- aqueous conversion of [Pt(C2H6NO)(OH)3(H2O)] (octahedral, singlet, ligand bound by 1 alcohol O and 1 amine N) to [Pt(C2H7NO)(OH)4(H2O)] (octahedral, singlet, ligand bound by 1 amine N, protonated at alcohol O), balanced by liquid water; ligand, in any protonation state: ethanolamine: ωB97M-V/SMD//B3LYP-D4 with no outer waters (remark: not checked against measurements) standard Gibbs energy difference (products − reactants) at 25 °C 11.4 kJ/mol
- aqueous conversion of [TiCl3(OH)2(H2O)]²⁻ (distorted octahedral, doublet) to [TiCl3(OH)2]²⁻ (trigonal bipyramidal, doublet), balanced with H2O(l): LC-ωPBE-D3(BJ)/SMD//B3LYP-D4 with no outer waters (remark: not checked against measurements) standard Gibbs energy difference (products − reactants) at 25 °C -14.7 kJ/mol
- the aqueous conversion of [Hf(C3H4O3)(H2O)6]²⁺ (dodecahedral, singlet, ligand bound by 1 alcohol O and 1 carboxyl O) to [Hf(C3H5O3)(OH)(H2O)5]²⁺ (dodecahedral, singlet, ligand bound by 1 alcohol OH and 1 carboxyl O, protonated at coordinated alcohol O), balanced by liquid water; ligand, in any protonation state: L-lactate: r2SCAN-D4/SMD//B3LYP-D4 with no outer waters (remark: not checked against measurements) standard Gibbs energy difference (products − reactants) at 25 °C 6.6 kJ/mol
- aqueous conversion of [WO(C2O4)3]²⁻ (pentagonal bipyramidal, singlet, ligand bound by 6 carboxyl O) to [WO2(C2HO4)2(C2O4)]²⁻ (octahedral, singlet, ligand bound by 4 carboxyl O, protonated at carboxyl O ×2), balanced by liquid water; ligand, in any protonation state: oxalate: r2SCAN-D4/SMD//B3LYP-D4 with no outer waters (remark: not checked against measurements) standard Gibbs energy difference (products − reactants) at 25 °C 32.1 kJ/mol
- the aqueous conversion of [BaF(H2O)7]⁺ (square antiprismatic, singlet) to [BaF(H2O)8]⁺ (capped square antiprismatic, singlet), balanced by liquid water: ωB97M-V/SMD//B3LYP-D4 with 12 explicit outer waters and a learned potential's vibrations (remark: not checked against measurements; unsure by about 10 kJ/mol) standard Gibbs energy difference (products − reactants) at 25 °C 7.0 kJ/mol
- the aqueous conversion of [WO2(C3H2O4)2]²⁻ (distorted octahedral, singlet, ligand bound by 4 carboxyl O) to [WO2(C3H2O4)(C3H3O4)(OH)]²⁻ (octahedral, singlet, ligand bound by 3 carboxyl O, protonated at carboxyl O), balanced by liquid water; ligand, in any protonation state: malonate: PBE0-D3(BJ)/SMD//B3LYP-D4 with no outer waters (remark: not checked against measurements) standard Gibbs energy difference (products − reactants) at 25 °C 16.0 kJ/mol
- the aqueous conversion of [Ce(C6H12NO4)(H2O)4]²⁺ (distorted dodecahedral, doublet, ligand bound by 2 alcohol OH, 1 amine N and 1 carboxyl O, protonated at coordinated alcohol O ×2) to [Ce(C6H12NO4)(H2O)5]²⁺ (capped square antiprismatic, doublet, ligand bound by 2 alcohol OH, 1 amine N and 1 carboxyl O, protonated at coordinated alcohol O ×2), balanced by liquid water; ligand, in any protonation state: bicinate: LC-ωPBE-D3(BJ)/SMD//B3LYP-D4 with no outer waters (remark: not checked against measurements) standard Gibbs energy difference (products − reactants) at 25 °C 5.5 kJ/mol
- aqueous conversion of [FeCl2(OH)(H2O)2]⁻ (trigonal bipyramidal, quintet) to [FeCl2(OH)]⁻ (trigonal planar, quintet), balanced with H2O(l): r2SCAN-D4/SMD//B3LYP-D4 with no outer waters (remark: not checked against measurements) standard Gibbs energy difference (products − reactants) at 25 °C -4.3 kJ/mol
- aqueous conversion of [Ce(C3H5O3)(H2O)7]²⁺ (tricapped trigonal prismatic, doublet, ligand bound by 1 alcohol OH and 1 carboxyl O, protonated at coordinated alcohol O) to [Ce(C3H5O3)(H2O)7]²⁺ (square antiprismatic, doublet, ligand bound by 1 carboxyl O, protonated at alcohol O), ligand, in any protonation state: L-lactate: LC-ωPBE-D3(BJ)/SMD//B3LYP-D4 with no outer waters (remark: not checked against measurements) standard Gibbs energy difference (products − reactants) at 25 °C 4.9 kJ/mol
- the aqueous conversion of [Ba(C4H4O6)(OH)(H2O)5]⁻ (distorted dodecahedral, singlet, ligand bound by 2 carboxyl O, protonated at alcohol O ×2) to [Ba(C4H4O6)(OH)(H2O)6]⁻ (tricapped trigonal prismatic, singlet, ligand bound by 2 alcohol OH, protonated at coordinated alcohol O ×2), balanced by liquid water; ligand, in any protonation state: L-tartrate: PBE0-D3(BJ)/SMD//B3LYP-D4 with no outer waters (remark: not checked against measurements) standard Gibbs energy difference (products − reactants) at 25 °C 24.5 kJ/mol
- aqueous conversion of [Hg(C3H3O4)(H2O)4]⁺ (distorted trigonal bipyramidal, singlet, ligand bound by 1 carboxyl O, protonated at carboxyl O) to [Hg(C3H3O4)(H2O)5]⁺ (octahedral, singlet, ligand bound by 1 carboxyl O, protonated at carboxyl O), balanced by liquid water; ligand, in any protonation state: malonate: PBE0-D3(BJ)/SMD//B3LYP-D4 with no outer waters (remark: not checked against measurements) standard Gibbs energy difference (products − reactants) at 25 °C 5.8 kJ/mol
- the aqueous conversion of [CuF2(H2O)4]⁺ (octahedral, triplet) to [CuF2(H2O)3]⁺ (square pyramidal, singlet), balanced by liquid water: LC-ωPBE-D3(BJ)/SMD//B3LYP-D4 with no outer waters (remark: not checked against measurements) standard Gibbs energy difference (products − reactants) at 25 °C 32.6 kJ/mol